compound	symmetry	case	theory	remark	result
NaInS2	No. 166	-	strained cells' levels (r²SCAN, without spin-orbit coupling)	-	electrons' deformation potential 1.5 eV
Be2SnGeP4	I-4	-	r2SCAN meta-GGA	-	bulk modulus 84 GPa
PrGeH	No. 63	temperature: 300, mass of: H, mass: 16.0	Boltzmann equation in r²SCAN, with H's mass set to 16	without scattering by electrons; metallic, and in good metals electrons carry most of the heat; the lattice part leaves out scattering by electrons, so may be too high	lattice thermal conductivity along b at 300 K by the Boltzmann equation in r2SCAN, with one element's mass changed 5.62 W/(m K); lattice thermal conductivity along c at 300 K by the Boltzmann equation in r2SCAN, with one element's mass changed 10.98 W/(m K)
Cd3Te2S	No. 9	-	HSE06+D3	-	calculated least direct gap 1.64 eV; calculated band gap with spin-orbit coupling 1.44 eV; density 5.73 g/cm³; energy above competing phases 17 meV/atom
Cs2KMoCl6	No. 225	-	HSE06 hybrid DFT	-	net moment 0.00 μB per atom
Nb2CuSi2	No. 12	(31-1) surface	r²SCAN+rVV10	-	surface energy 2.13 J/m²
LaGaSe2	No. 166	temperature: 600, bands: hse06, carriers: holes, doping: 19	strained cells' stresses (r²SCAN)	-	longitudinal modulus, as AMSET was given it 64 GPa
kyawthuite (BiSbO4)	No. 15	-	Slack's formula on r²SCAN's elastic constants	-	lattice thermal conductivity at 300 K by Slack's formula 8.37 W/(m K)